DFT results

## Bi2MgO4 (C2/m), (001) surface, ending in O over Bi, from the bulk band edges
DFT-r2SCAN results
ionization energy: 5.54 eV

## Sc3Zr2Co2 (C2/m), (20-1) surface, ending in Zr over Sc
DFT-r2SCAN results
mean of the two principal surface stresses (tension positive): -0.3 N/m

## monoclinic ordered TiPtSn0.5Si0.5 (Pm, #6), tin-site vacancy, site 1b at 0.37 0.5 0.62, in the growth that favours it most
r²SCAN with HSE06 band edges results
remark: further charges may be stable
ΔE_f(q = +2) with the Fermi energy at the VBM: 2.42 eV
ΔE_f(q = +1) with the Fermi energy at the VBM: 2.72 eV
ΔE_f(q = 0) with the Fermi energy at the VBM: 3.33 eV
ΔE_f(q = -1) with the Fermi energy at the VBM: 4.09 eV
ΔE_f(q = -2) with the Fermi energy at the VBM: 5.03 eV

## orthorhombic trizirconium tetranitride, zirconium-site vacancy, site 4c at 0.23 0.25 0.85, in equilibrium with the phases into which the crystal would decompose
r²SCAN with HSE06 band edges results
defect formation energy E^f for a mid-gap Fermi level: 4.94 eV

## MgGa2V3O8 (C2/m), (110) surface, ending in V over Ga, from the bulk band edges
DFT-HSE06 results
electron affinity: 3.03 eV

## monoclinic O9Te2V2 (P21/c, #14), vanadium on the tellurium site, site 4e at 0.14 0.02 0.29
r²SCAN with HSE06 band edges results
number of unpaired spins in charge state +1: 0.00
number of unpaired spins in charge state 0: 1

## cubic ordered Hg0.25Cd0.75S (P-43m, #215), lithium on the mercury site, in the growth that favours it most
r²SCAN+rVV10 with HSE06 band edges results
defect formation energy E^f for a mid-gap Fermi level: 0.40 eV

## monoclinic In2Se5 (Cc, #9), (010) face, Se termination above Se and Se, from the bulk band edges
DFT-HSE06 results
ionization energy: 5.72 eV